Calculated properties

| crystal | space group | case | theory | remark | result |
|---|---|---|---|---|---|
| Sc5Bi4Se | - | thin film exposing the (001) face, about 15 Å thick (on the ordered crystal's own axes) | r2SCAN meta-GGA | - | workfunction 3.9 eV |
| rhombohedral CoI3 | No. 148 | two-dimensional (2D) nanosheet, 2 layers | r²SCAN+rVV10 | - | nearest-neighbor distance averaged over all atoms 2.591 Å; vertical distance between the top and bottom atoms 9.458 Å; average layer spacing d_avg 6.518 Å |
| Hf3Zr2C2N3 | Cm | - | BEEF-vdW | - | density of states within about 0.4 eV of the Fermi energy 0.247 states/eV per atom |
| PdAgO2 | P2/m | (001) surface, 19.6 Å film | MS0 | doubtful: it includes the strain energy of another functional's geometry | specific surface energy 0.9 J/m2 |
| Rb2Te5 | C2/m | (001) surface, 5.1 Å film | HSE12 | - | valence band maximum below the vacuum level 4.0 eV |
| triclinic CuAgCdGeSe2Te2 | No. 1 | - | HSE06 hybrid DFT | - | mean nearest-neighbour (NN) distance of copper for a coordination number of 4 2.517 Å |
| monoclinic Cs2UO2Cl4 | No. 12 | neutral U vacancy, 36-atom cell | DSH | - | calculated largest Eg near the Fermi energy 3.174 eV; calculated highest occupied to lowest unoccupied eigenvalue gap 2.558 eV |
| TaTi2SiC4 | P3m1 | (11-20) surface, 8.2 Å film | AM05 | - | density of states within about 0.2 eV of the Fermi energy 0.231 states/eV per atom |
| ScHf3Ir12 | P4/mmm | neutral Ir vacancy (site 1 of 5), 32-atom cell | HSE06 hybrid DFT | - | density of states within about 0.4 eV of the Fermi energy 0.575 states/eV per atom |
| tetragonal RhSn2 | No. 140 | (101) facet, 10.6 Å film | rev-vdW-DF2 | - | workfunction 4.6 eV |
| trigonal Nb6Mn3O11 | No. 164 | - | sX-LDA | not the ground state | calculated largest Eg near the Fermi energy 0.902 eV; calculated highest occupied to lowest unoccupied eigenvalue gap 0.902 eV; largest local magnetic moment (spin contribution) 4.673 μ_B |
| Hf3VO8 | C2/m | - | r2SCAN meta-GGA | - | a 9.452 Å; lattice constant b 6.335 Å; c lattice constant 4.753 Å |
| beta-W | - | Sn at a substitutional site (14-fold site), 1 in 32 | r2SCAN meta-GGA | - | a 5.065 Å; average distance from the dopant site to its 14 nearest neighbors 2.969 Å; ΔV_atom/V_atom 0.657 % |
| CsUAuTe3 | Cmcm | (110) surface, 8.4 Å film | DFT (PBEsol) | - | workfunction 3.8 eV |
| monoclinic Zr3CoBi | No. 11 | - | MACE-MPA-0 (machine-learned potential) | - | formation energy from the elements -0.3 eV per atom |
| MgIrZn | - | thin film exposing the (110) face, about 9 Å thick, with In for the outermost Mg | DFT (PBEsol) | - | nearest-neighbor distance averaged over all atoms 2.573 Å; vertical distance between the top and bottom atoms 7.176 Å; distance from a substituted site to the nearest host atom in the film 2.768 Å |
| monoclinic FeBi2F8 | No. 12 | (010) facet, 11.0 Å film | HISS | - | electron affinity (EA) 2.7 eV |
| tetragonal W2FeB2 | No. 127 | substitutional Al on the B site, 1 in 12 | TM | doubtful: it includes the strain energy of another functional's geometry | ΔE_sub 3.2 eV |
| Cd2OTe | I-42d | neutral O vacancy, 32-atom cell | DFT (PBEsol) | - | density of states within about 0.4 eV of the Fermi energy 0.099 states/eV per atom |
| trigonal IrGe4 | No. 152 | substitutional Ag on the Ir site, 1 in 6 | r2SCAN meta-GGA | - | ΔE_sub 2.7 eV |
| trigonal Rh2In3 | No. 164 | (0001) facet, 10.9 Å film | DFT-LDA | - | density of states within about 0.2 eV of the Fermi energy 0.555 states/eV per atom |
| orthorhombic Mg2Pd5Al | No. 55 | (100) facet, 5.4 Å film | r²SCAN+SOC | - | calculated bandgap energy 0.0 eV |
| orthorhombic LiIrSn4 | No. 69 | substitutional Ag on the Li site, 1 in 4 | DFT (PBEsol) | - | ΔE_sub 1.2 eV |
| tetragonal La2Au4Ga3Sb | No. 115 | substitutional As on the Sb site, 1 in 4 | HSE06 hybrid DFT | - | density of states within about 0.4 eV of the Fermi energy 0.406 states/eV per atom |
| tetragonal ordered Ta2W0.5Mo0.5 | No. 123 | - | DFT (PBEsol) | - | density of states within about 0.2 eV of the Fermi energy 0.944 states/eV per atom; Hill shear modulus 60.23 GPa; Young's modulus (Voigt–Reuss–Hill average) 166.3 GPa; elastic stiffness c11 354.2 GPa; elastic stiffness c12 170.9 GPa; elastic stiffness c13 176.8 GPa |
| hexagonal Pd2Sn | No. 189 | (10-10) facet, 12.8 Å film | r2SCAN meta-GGA | - | nearest-neighbor distance averaged over all atoms 2.679 Å; height difference between the highest and lowest nuclei in the film 10.89 Å; closest atom–atom distance 2.613 Å |
| orthorhombic ordered In0.5Al0.5P0.5Sb0.5 | No. 17 | substitutional As on the Sb site, 25% As | PBEsol+D3+SOC | - | calculated highest occupied to lowest unoccupied eigenvalue gap 0.127 eV |
| hexagonal Ru2Co | No. 187 | (11-20) facet, 4.0 Å film | HSE06 hybrid DFT | - | density of states within about 0.2 eV of the Fermi energy 0.392 states/eV per atom; spin polarization near the Fermi level 21.16 %; largest local magnetic moment (spin contribution) 2.232 μ_B |
| rhombohedral ordered In0.6Ga0.4As0.8Sb0.2 | No. 160 | (11-20) facet, 6.4 Å film | HISS | - | calculated bandgap energy 1.1 eV |
| orthorhombic Li2CdSiO4 | No. 31 | - | SOGGA | - | calculated largest Eg near the Fermi energy 2.853 eV; calculated highest occupied to lowest unoccupied eigenvalue gap 2.853 eV |
| LaYAl2 | Fm-3m | neutral B interstitial, 32-atom cell, from the pure elements | DFT (PBEsol) | - | formation enthalpy 1.1 eV |
| tetragonal KFeO2 | No. 122 | substitutional Co on the Fe site, 1 in 8 | r²SCAN+rVV10 | - | ΔE_sub 1.3 eV |